## wurtzite AlN, substitutional palladium impurity at the aluminum site, charge +1, spin 1, about C3v symmetry, nucleus: Al with 4 N at 1.88 to 1.98 Å, 4.82 Å from the atom with the most spin
r²SCAN on HSE06 geometries results
²⁷Al quadrupolar coupling constant: 7.00 MHz
spin density integrated over the atom's Voronoi cell: 0.000 electrons